DFT results

crystal  symmetry  case  lab value  method  remark  result
Pt₃NiAl₂  Pmma, No. 51  -  -  DFT-PBE  -  maximum local spin moment 0.000 μ_B
Rb₂Sb₂Fe₂O₇  P3̄m1, No. 164  -  -  DFT-r2SCAN  -  maximum local spin moment 3.950 μ_B
La₂FeScO₆  P4/mmm, No. 123  at 10 GPa  -  DFT-PBEsol  doubtful  maximum local spin moment 2.149 μ_B
AlB2-type erbium disilicide  -  -1% biaxial strain in the (0001) plane  -  DFT-PBEsol  -  maximum local spin moment 2.364 μ_B; mean biaxial stress (tension positive) -1.488 GPa
Sr₂RuSnO₆  I4/m, No. 87  -  -  DFT-r2SCAN  not the ground state  maximum local spin moment 1.532 μ_B
HfNbV₂O₈  P2, No. 3  spins ferromagnetic  -  DFT-HSE06  -  maximum local spin moment 1.479 μ_B
MnP-type iron monoarsenide  Pnma, No. 62  +1.2% biaxial strain in the (010) plane  unstrained FeAs (MnP type, Pnma): ordered moment 0.5 μB (for Fe, double-helical magnetic order)  DFT (LDA)  doubtful: the smearing may have much effect on the result  maximum local spin moment 0.925 μ_B
La2NiGe3  P6/mmm  -  -  DFT-PBE  -  maximum local spin moment 0.000 μ_B